We ran ωB97M-V//r2SCAN+rVV10 on AlCl3 on fluorinated β-phase Ga2O3(010) with terminal and bridging F densities of 2.9 and 8.7 nm⁻² (molecular adsorbate, areal density 0.73 nm⁻²) (remark: not checked against measurements; counts from the monomer, though the vapour can be largely dimers; the surface is metastable, as it has a lower form) and found that its E_ads (negative for stable adsorption) is -2.47 eV.
We ran RPBE//rev-vdW-DF2 on MoO2(acac)2 adsorbed on Mo(110) precovered with 3.4 C2H5 per nm² (1.75 nm² cell, acac: acetylacetonate) (remark: the same calculation in rev-vdW-DF2 missed its lab check on clean surfaces) and found that its adsorption energy (negative values indicate binding) is -0.90 eV.
When AlMe2(OiPr) adsorbed on α-cristobalite SiO2(101) with 2.4 OSiMe3 and 2.4 OH per nm² (molecular adsorbate, areal density 0.61 nm⁻²) is calculated with ωB97M-V//r2SCAN+rVV10 (remark: not checked against measurements; distant slab atoms move, so it may depend on the cell's size; one of several forms of this termination; counts from the monomer, though the vapour can be largely dimers), the E_ads (negative for stable adsorption) is -1.25 eV.
We ran rev-vdW-DF2//r2SCAN+rVV10 on NH3 on the fully Si–OH terminated 4H-SiC(0001) surface (molecular adsorbate, areal density 1.02 nm⁻²) (remark: not checked against measurements; an idealized termination) and found that its E_ads (negative for stable adsorption) is -0.44 eV.
We ran rev-vdW-DF2 on EtNH2 adsorbed on TiN(111), with a full layer of NH in the places of the next N (coverage 1.08 per nm², intact) (remark: not checked against measurements; an idealized termination) and found that its E_ads (negative for stable adsorption) is -0.34 eV.
We ran rev-vdW-DF2 on Cu(hfac)2 adsorbed on Al-terminated θ-CuAl2(001) precovered with 21.9 Cu per nm² (1.83 nm² cell, hfac: hexafluoroacetylacetonate) (remark: this method missed its lab check on clean surfaces; the surface itself rearranges; the layer rearranges into a lower form than its reference; it may split as it lands; the layer is metastable) and found that its adsorption energy (negative values indicate binding) is -3.24 eV and its change in adsorption energy relative to the clean surface (positive = weaker binding) is 2.92 eV.
We ran r2SCAN+rVV10//rev-vdW-DF2 on H2 adsorbed on Ru(0001) precovered with 2.5 (EtCp) per nm² (1.59 nm² cell) (remark: the same calculation in rev-vdW-DF2 missed its lab check on clean surfaces; an adsorbed state may be short-lived; only a state on top of the layer, and a chemisorbed one may have been missed) and found that its adsorption energy (negative values indicate binding) is -0.11 eV.
We ran rev-vdW-DF2//r2SCAN+rVV10 on HF adsorbed at the hydroxylated (001) surface of anatase TiO2, with a terminal OH density of 4.7 nm⁻² (molecular adsorbate, areal density 0.78 nm⁻²) (remark: not checked against measurements; the real surface's reconstruction is left out; at best metastable, as a reacted form is lower in r2SCAN+rVV10) and found that its E_ads (negative for stable adsorption) is -0.64 eV.